Crystal; Symmetry; Case; Functional; Remark; Mean outward NN displacement Δr around the defect [angstrom]; Maximum host-atom displacement [angstrom]
TaCo2LaBa2O8; P4/mmm, tetragonal; neutral O vacancy (next to 2 Co), 28-atom cell; r2SCAN; -; 0.017; 0.187
Ga4CuPt3Ca2; P-4m2, tetragonal; neutral Ca antisite on the Pt site (4-fold site), 30-atom cell; r2SCAN; -; 0.256; 0.260
ZrMnLi2Se4; P2/m, monoclinic; neutral Mn antisite on the Li site (site 1 of 2), 32-atom cell; r2SCAN; not the ground state; -0.048; 0.061
magnesium scandium selenide spinel; -; neutral Sc vacancy, 28-atom cell; r2SCAN; doubtful: the cell, or its vacuum, may be too small for this result; 0.186; 0.802
ZrCl2I2; P2/c, monoclinic; neutral Cl vacancy, 30-atom cell; r²SCAN+D3(BJ); -; 0.244; 0.263
ordered Ga0.75Al0.25BN2; Cm, monoclinic; neutral Ga vacancy (site 1 of 2), 32-atom cell; r²SCAN+rVV10; -; 0.018; 0.537
Hf3ZrMn2; P4/mmm; neutral Mn-on-Hf antisite (14-fold site), 24-atom cell; PBEsol; doubtful; -0.050; 0.082
Pd3Au7; C2/m; neutral Pd vacancy (next to 10 Au and 2 Pd), 30-atom cell; r2SCAN; -; -0.032; 0.053
GaNi5Se8; I-4m2, tetragonal; neutral Se vacancy (next to 4 Ni), 28-atom cell; r2SCAN; -; 0.249; 0.666
Al2ZnTa; P4/mmm, tetragonal; neutral Ta vacancy, 32-atom cell; r2SCAN; -; -0.057; 0.059
Bi2InSe4I; C2/m; neutral In-on-Bi antisite, 24-atom cell; r2SCAN; -; -0.051; 0.287
Al2Ga4N5P; Cm, monoclinic; neutral P antisite on the Ga site (site 4 of 4), 36-atom cell; r2SCAN; -; -0.295; 0.510
TiTa2Sr3O9; P-3m1, trigonal; neutral Ta vacancy, 30-atom cell; r2SCAN; -; 0.131; 0.372
ordered Sn0.25Ge0.75; Pmm2, orthorhombic; neutral Sn vacancy, 32-atom cell; r2SCAN; -; -0.428; 0.607
Hf8C3N2; C2/m, monoclinic; neutral C vacancy (site 2 of 2), 26-atom cell; r2SCAN; -; 0.032; 0.069
magnesium molybdate; Cmcm, orthorhombic; neutral Mo vacancy, 36-atom cell; HSE06; -; -0.431; 1.684
MoNb4CN4; P3m1, trigonal; neutral N antisite on the C site, 40-atom cell; r2SCAN; -; 0.000; 0.012
ordered Ge0.5625Si0.4375; R3m, rhombohedral; neutral Ge vacancy (site 1 of 9), 48-atom cell; r2SCAN; -; -0.610; 2.306
Ta2WTi2C5; R3m, rhombohedral; neutral C vacancy (next to 3 Ta and 3 W), 40-atom cell; r2SCAN; -; 0.027; 0.051
AuLaS2; Pmma, orthorhombic; neutral Au vacancy, 32-atom cell; r2SCAN; -; -0.240; 0.266
Ti3ZnC2; P63/mmc; neutral C vacancy, 48-atom cell; r2SCAN; -; 0.063; 0.067
InPtBa2O6; Fm-3m, cubic; neutral Ba vacancy, 30-atom cell; r2SCAN; -; 0.075; 0.113
V2Ru3; I4/mmm; neutral V vacancy, 25-atom cell; r2SCAN; -; -0.037; 0.107
Au5In3; Cmcm; neutral In vacancy (9-fold site), 32-atom cell; r2SCAN; -; -0.042; 0.162